We ran r2SCAN with a full core hole on an O atom (neighbours Ga at 1.81 Å (which has 4 O), Ga at 1.96 Å (5 O), Ga at 2.00 Å (5 O)) in amorphous Ga-Zn oxide (Ga:Zn = 5:1) (defect-free, quenched sample 6, 1 eV broadening, energy scale calibrated to ZnO's measured peak) (remark: such values missed their lab check; a learned potential made the glass) and found that its O K-edge XANES onset energy at σ = 0.25 Mb is 532.77 eV, its centre of gravity of the oxygen K-edge X-ray absorption spectrum over 528–548 eV is 538.88 eV, its E_peak (O K-edge XAS, peak 1 of 3) is 534.5 eV, its energy of the 2nd of 3 peaks in the O K-edge XANES is 540.5 eV and its O K-edge absorption peak energy (3rd of 3 peaks) is 544.3 eV.
When defect complex of an oxygen vacancy and an added sulfur atom near the a-HfO2/a-In2O3 heterointerface (6.5 Å from interface 1 on the amorphous In2O3 side) is calculated with HISS (remark: one site in one model; a lower structure may be missing; includes a wider rearrangement of the stack; not checked against measurements), the Eb(S) at EF = EV of a-In2O3 (vs. free S atom, Eb > 0 means bound) is 3.68 eV.
When a Ga atom (bonded to 5 O; 2.67 Å from the defect) at interstitial H (charge -1; as a hydroxyl; nearest metals Ga at 2.4 Å, Ga at 2.6 Å, Ga at 2.6 Å, Ga at 2.7 Å and Ga at 2.8 Å) in amorphous Ga2O3 is calculated with LAK on r2SCAN geometries (remark: such values missed their lab check; a learned potential made the glass; metals trap two of the electrons; includes a lasting rearrangement of the glass), the ⁷¹Ga quadrupolar coupling constant C_Q is -24.8 MHz.
We ran r2SCAN on Hf migration along the Σ5 (310)[001] symmetric tilt grain boundary in fcc Rh (remark: this method missed its lab check) and found that its segregation energy from the Rh lattice interior, most stable bulk site as reference (negative = stable segregation) is -0.65 eV.
We ran HISS on a C-for-O substitution paired with K at an interstitial site in α-quartz silica [P3221] (M_tot = 0 μ_B at q = +3, M_tot = 1 μ_B at q = +2) (remark: it has rearranged away from the named sites; the same atoms are lower as another defect; the pair isn't bound at some charges; an unsure charge correction; such values missed their lab check) and found that its Franck–Condon shift dFC in charge state +3, from the geometry of charge state +2 is 2.12 eV and its Franck–Condon shift dFC in charge state +2, from the geometry of charge state +3 is 2.42 eV.
We ran HSE06 on Si DB with Si_2O backbonding near the HfO2/Si(001) interface (0.4 Å into the Si from interface 1, the upper (001) face of Si against HfO2, total charge 0, reaction: Si• + HCl → Si-Cl + H) (remark: one path at one site in one model; the released atom ends up bonded, not free; an end point may not be fully relaxed; the climb out of an intermediate well exceeds this barrier; more than one step, with one saddle converged; the path dips below its end; the products have a lower arrangement; not checked against measurements) and found that its reverse reaction barrier is 0.83 eV.
We ran PBEsol on the band of the O-H stretch of hydrogen-bonded OH bonded to two Al and Hf (2 modes per cell) at the reacting site after the step O-H* + HfBr4 → O-HfBr3* + HBr on hydroxylated α-Al2O3(0001) (15.3 bridging OH/nm²) (1.4 nm² supercell) (remark: not checked against measurements; the product may have lower forms) and found that its IR intensity per cell with the field normal to the surface is 13 km/mol.
We ran HSE06 on interstitial hydrogen near the interface between Al2O3 and Si(001) (3.7 Å into Si from interface 1, upper Si(001)/Al2O3 interface, 2 Si bonds at q = +1, 1 Si bonds at q = -1) (remark: one site in one model; its depth differs with its charge; this method missed its lab check) and found that its effective U for charge state 0 is 0.06 eV.
When an O atom (bonded to 3 Ga at 1.87 to 1.93 Å) in amorphous In-Ga oxide (In:Ga = 1:2) (defect-free, quenched sample 4) is calculated with r2SCAN with semicore states (remark: such values missed their lab check; a learned potential made the glass), the oxygen-17 quadrupolar coupling C_Q is 4.99 MHz.
We ran rev-vdW-DF2 on r2SCAN+rVV10 geometries on the reaction Ge-Se + H2O → Ge-OH + H-Se of one molecule with one Ge-Se bond in amorphous GeSe2 (at one 2.41 Å bond picked for a low transition state, with the attacked Ge bonded to 4 Se, and the leaving Se to 2 Ge at an angle of 108° to the bond) (remark: not checked against measurements; a learned potential made the glass) and found that its energy of the pre-reaction complex relative to the gas-phase molecule and the bare glass is -0.36 eV.
When a N-for-O substitution paired with a N-for-O substitution in tetragonal germanium dioxide (charge -1, C1 symmetry, atom: the defect's N with the shorter distance to its nearest Ge, with 3 Ge as neighbours) is calculated with r2SCAN, the highest single-atom vibrational wavenumber with all other atoms frozen is 893 1/cm, the Einstein wavenumber along the intermediate principal axis (all other atoms fixed) is 739 1/cm and the Einstein-oscillator wavenumber ν̃_E for one atom vibrating along its axis of smallest force constant in an otherwise rigid lattice is 387 1/cm.
We ran r2SCAN on ZB AlN containing 8.33% calcium and 8.33% tin (cation basis) (fully relaxed, single Al40Ca4Sn4N48 SQS) (remark: not checked against measurements) and found that its unit-cell parameter a is 4.485 Å.
When a Cl-for-O substitution paired with a Ta-for-Zr substitution in m-zirconia (charge 0, spin 1, on the O site with 3 Zr at a mean 2.09 Å, about C1 symmetry, nucleus: Ta with 6 O at 2.10 to 2.22 Å and 1 Cl at 2.36 Å, part of the defect and with the most spin) is calculated with r2SCAN on HSE06 geometries (remark: transition-metal guests' couplings missed their lab check; the orbital term is left out, and may be large; the isotropic part lacks core polarization; in a test radical the isotropic part was over 25% off the all-electron value), the ¹⁸¹Ta anisotropic hyperfine parameter b (A∥ = a + 2b) is 15.8 MHz.
When an O atom (neighbours Ga at 1.81 Å (which has 4 O), Zn at 1.88 Å (4 O), Zn at 1.95 Å (4 O)) in amorphous InGaZnO4 of low density (5.53 g/cm³) (defect-free, quenched sample 6, 1 eV broadening, energy scale calibrated to ZnO's measured peak) is calculated with LAK with a full core hole on r2SCAN geometries (remark: such values missed their lab check; a learned potential made the glass), the O K-edge XANES onset energy at σ = 0.25 Mb is 532.10 eV, the centre of gravity of the oxygen K-edge X-ray absorption spectrum over 528–548 eV is 538.45 eV and the O K-edge XAS peak position (only peak) is 535.7 eV.
When interstitial As in 2H-MoS2 [P63/mmc] is calculated with HSE06 (remark: a lower state may be missing; this method missed its lab check), the trap depth Ec − Et (+/−) is 0.83 eV.
We ran rev-vdW-DF2//r2SCAN+rVV10 on the etch step (*N)SiF3 + H2O(g) → *NH + SiF3(OH)(g) (H2O breaking the last Si-N back bond; once the site has reacted with 2 HF) on a-Si3N4 surface at coverages of 4.3 nm⁻² for NH2 and 4.3 nm⁻² for NH (reaction site: Si, initial bonds to F: 1.58, 1.58 and 1.58 Å, to N: 1.67 Å, bond broken: 1.67 Å, cell area: 1.16 nm²) (remark: not checked against measurements; its edge-sharing tetrahedra may be unusually reactive; one patch of a glass that a learned potential made; one site of one small amorphous model; the surface is metastable, as it has a lower form) and found that its energy of the separated products relative to the separated reactants is 0.21 eV, its ΔE_rxn from isolated reactants to adsorbed products (before desorption) is -0.73 eV and its desorption energy of the gas-phase product is 0.94 eV.
When an unsupported nanowire of diameter 0.45 nm with its axis along [0001], made of Al3Ir [P63/mmc] (8-atom Al6Ir2 repeat unit) is calculated with RPBE on rescaled r2SCAN geometries (remark: not checked against measurements; partly reconstructed from the ideal cut; run without spin, though it may be magnetic), the energy per atom relative to the bulk crystal at 0 K is 1.327 eV/atom and the excess energy normalized by the nominal surface area at 0 K is 1.52 J m⁻².
When the splitting of surface-bound HCOOH into surface-bound COOH and H on the ruthenium (0001) surface already carrying 1.3 cyclopentadienyl ligands per square nanometer (1.59 nm² surface supercell) is calculated with rev-vdW-DF2 (remark: not checked against measurements), the energy change of the surface reaction, each species adsorbed on its own is -0.85 eV.
We ran HSE06 on r2SCAN geometries on an In atom (neighbours O at 2.04, 2.04, 2.06 and 2.06 Å; nearest metal Ga at 3.16 Å; 2.24 Å from the defect) at an O vacancy (charge +2; the missing O was bonded to 2 In and 2 Zn; nearest metals Zn at 2.2 Å, In at 2.2 Å, Zn at 2.6 Å, In at 2.6 Å and Ga at 3.3 Å) in a-InGaZnO (In:Ga:Zn = 5:1:6) (remark: such values missed their lab check, which had only other elements; a learned potential made the glass) and found that its ¹¹⁵In quadrupolar coupling constant C_Q is -78 MHz and its electric field gradient asymmetry parameter is 0.27.
When ZnTe (F-43m) with N on 6.25% of the Te sites (1.1×10²¹ cm⁻³) (periodic array of neutral dopants, at the undoped r2SCAN+rVV10 lattice, no spin-orbit coupling) is calculated with r2SCAN (remark: not checked against measurements), the Fermi-surface band velocity as a fraction of the undoped band's, corrected for folding by the dopant superlattice is 0.93, the fraction of spectral weight remaining in the unfolded band at the Fermi surface (FS) is 83 %, the N band character at EF is 1.4 % and the projected weight of the undoped band on the atom to be replaced, at the Fermi surface is 5.2 %.
We ran harmonic transition-state theory on r2SCAN+rVV10//rev-vdW-DF2 on the reaction Ir(C2H4)2(Cp)* → Ir(C2H4)(Cp)* + C2H4* on Ir(111) precovered with 3.7 NH per nm² (1.61 nm² surface supercell) (remark: the same calculation in rev-vdW-DF2 missed its lab check on clean surfaces' barriers; the layer has a lower arrangement that the search missed; the search may have missed a lower arrangement of the layer; a lower path, on which other bonds change too, may exist; DFT didn't follow the whole path; may be too fast, as any rise to the separated fragments isn't counted) and found that its log₁₀ of the forward rate constant kf (s⁻¹) at 200 °C is -6.8, its log₁₀ of the forward rate constant kf (s⁻¹) at 300 °C is -3.6, its log₁₀ of the forward rate constant kf (s⁻¹) at 400 °C is -1.3 and its common logarithm of the reaction probability per surface collision from the gas phase at 300 °C, layer blocking not included is -11.7.
When the gas-phase reaction of PtCl2(CO) with HF giving the oxidative-addition product PtHCl2F(CO) is calculated with CCSD(T)//ωB97X-D3(BJ) (remark: the same calculation in ωB97M-V missed its lab check on transition metals' reaction enthalpies; a species has a lower, rearranged form), the 298 K reaction enthalpy is 62.9 kJ mol⁻¹.
We ran rev-vdW-DF2 on diffusion of subsurface O toward the Si-terminated IrSi(011) surface (lattice setting b < a < c, most weakly held atom of the O overlayer at 5.1 × 10¹⁴ atoms/cm² (4 per cell), the remaining atoms left on the surface, initial state the most stable site at depth 2.15–4.3 Å, final state the most stable site at depth ≤ 2.15 Å) (remark: not checked against measurements; the layer reconstructs the surface, and other reconstructions may be lower; a whole plane shifted sideways, so it may depend on the slab's size; metastable, as a structure with another adatom moved lies lower; the saddle leads to a state with a displaced host atom; the saddle leads to a state with another adatom moved; not the effective barrier, as the route passes a lower minimum that would trap the atom) and found that its ETS − EIS without zero-point energy is 0.66 eV.
When the reaction AlI* → Al* + I* on Al-terminated D023-ZrAl3(110) is calculated with rev-vdW-DF2, the TS Al···I distance (bond cleavage) is 3.12 Å, the magnitude of the imaginary vibrational wavenumber at the saddle point, slab kept rigid is 27 1/cm, the q_ads(TS), net Bader charge is -0.53 e and the zero-point vibrational energy correction to the forward reaction barrier is -0.01 eV.
When a F-for-C substitution paired with a Ti-for-Si substitution in 4H-silicon carbide (4H polytype, charge 0, spin 1/2, on the hexagonal site of Si and the quasi-cubic site of C, about Cs symmetry, nucleus: C with 4 Si at 1.89 to 1.93 Å, 3.48 Å from the atom with the most spin, mean of 2 alike) is calculated with PBEsol on HSE06 geometries, the isotropic ¹³C hyperfine coupling constant is 26.7 MHz, the b(¹³C) (where A∥ = a + 2b) is 2.68 MHz and the site spin magnetisation (Voronoi-cell integration) is 0.035 electrons.
We ran r2SCAN ΔSCF on r2SCAN+rVV10 geometries on a surface N atom (bonded to 3 Ta, and to Ta of the adsorbate; 0.2 Å above the adsorbate-free surface's top heavy atom) beside the adsorbed product of the step N-TaCl4* + NH2 → N-TaCl3(NH2)* + Cl (earlier: TaCl5 binds at N-H and loses Cl as HCl) on θ-TaN(0001), with a full layer of NH in the places of the next N (adsorbed at a surface density of 1.12 × 10¹⁴ per cm²) (remark: its lab check passed, but had no case like this; an idealized termination; the slab is probably too thin, so it may be 0.4 eV off; the product may have lower forms) and found that its EB(N 1s) (EF = 0, calibrated to one experimental line) is 396.57 eV, its N 1s chemical shift referenced to the substrate's own N 1s line is -1.33 eV, its initial-state term of ΔEB(N 1s) relative to the substrate line is -1.31 eV and its ΔBE_final(N 1s) vs. substrate peak is -0.02 eV.
We ran RPBE//r2SCAN+rVV10 on the etch reaction HfF4(s) + 3 Hdmae(g) → HfF(dmae)3(g) + 3 HF(g) (dmae = 2-dimethylaminoethoxide) of bulk HfF4 [C2/c] (remark: only r2SCAN+rVV10 has a lab check's verdict) and found that its overall energy of reaction per atom etched is 2.10 eV.
When an O atom (in C2H5O; bonded to C, and to Ti of the surface; accepting an H bond from O) of the adsorbed product of the step OH* + EtOH → OEt* + H2O on (001)-oriented anatase TiO2 after surface hydroxylation (4.7 × 10¹⁴ terminal OH groups/cm²) (adsorbed at a surface density of 0.78 × 10¹⁴ per cm²) is calculated with r2SCAN on r2SCAN+rVV10 geometries (remark: the real surface's full reconstruction is left out; the product may have lower forms), the ground-state Bader charge of O is -1.13 e, the atoms-in-molecules (AIM) charge on O with the core vacancy present and its charge counted is -0.69 e and the number of electrons gained by the adsorbate on core-hole formation from Bader analysis, which overestimates the charge transfer is 0.38.
We ran r2SCAN+rVV10 on rev-vdW-DF2 geometries on an ordered monolayer of the thiol C18H38S (R-SH → RS* + H*, R = octadecyl, H* on a surface anion) on adsorbate-free MgO(100) (2-molecule cell, 4.55 molecules/nm²) (remark: not checked against measurements; protons moved, so the layer isn't quite the equation's product) and found that its SAM formation energy per molecule vs the unfunctionalized surface and gas-phase precursor (negative if exothermic) is -2.14 eV.
When Al(CH3)2Cl on Al-terminated Al3Ti(110) with 3.6 preadsorbed CH3CH(CH3)O per nm² (1.4 nm² surface supercell) is calculated with rev-vdW-DF2 (remark: the layer rearranges into a higher form than its reference, and a lower one may exist; an adsorbed state may be short-lived), the d(Cl_ads–Al_surf), shortest is 2.52 Å, the d_max(Al-C) within the adsorbate is 1.99 Å and the r(Al–Cl) within the adsorbate is 2.31 Å.
When the reaction B(CH3)3(g) → B(CH3)2* + CH3* (dissociative adsorption) at the two atoms of one dimer (bare C and bare C) on otherwise H-covered C(001)-2×1 (diamond) (surface cell area 1.01 nm²) is calculated with transition-state theory on ωB97M-V//r2SCAN+rVV10 (remark: r2SCAN+rVV10 missed its lab check on barriers), the base-10 logarithm of the per-site rate (s⁻¹, per free site) of barrier crossing from the gas at 1 Torr and 700 °C is -2.4, the base-10 logarithm of the per-site rate (s⁻¹, per free site) of barrier crossing from the gas at 1 Torr and 900 °C is -2.1, the base-10 logarithm of the per-site rate (s⁻¹, per free site) of barrier crossing from the gas at 1 Torr and 1100 °C is -1.8, the lg(k/s⁻¹), adsorbed state → TS, at 700 °C is 6.6, the lg(k/s⁻¹), adsorbed state → TS, at 900 °C is 7.2 and the lg(k/s⁻¹), adsorbed state → TS, at 1100 °C is 7.6.
We ran HISS on H_i near the Si3N4/GaN(1-100) interface (depth of 3.4 Å in amorphous Si3N4 from interface 2, 1 N neighbor(s) in charge state +1, 1 Si neighbor(s) in charge state -1) (remark: one site in one model; the H stays a proton, with its electrons on the stack's own atoms; not converged with the cell's size; the same calculation in HSE06 missed its lab check) and found that its effective U for charge state 0 is -1.80 eV.